Computed values

According to r²SCAN on HSE06 geometries, Al on Hf's site next to Ta on Hf's site in HfO2 (Pca21) (charge +1, spin 1/2, about C1 symmetry, nucleus: Ta with 7 O at 1.93 to 2.26 Å, part of the defect, 4.19 Å from the atom with the most spin) (remark: transition-metal guests' couplings missed their lab check; the electron may be partly the host's own; the isotropic part lacks core polarization; in a test radical the isotropic part was over 25% off the all-electron value) has an axial ¹⁸¹Ta hyperfine coupling b (A∥ = a + 2b) of 0.39 MHz.